## monoclinic praseodymium tin telluride Pr3SnTe2(131) [C2/c, no. 15]
r2SCAN+rVV10 results
E_surf: 0.7 J m-2